Computed values

rhombohedral Sb7Te [R-3m, #166]
functional: r²SCAN+rVV10
cell volume per atom: 32.4 Å³ per atom

tetragonal ordered CdTe0.5S0.5 [P-4m2, #115]
functional: r²SCAN+rVV10
cell volume per atom: 29.5 Å³ per atom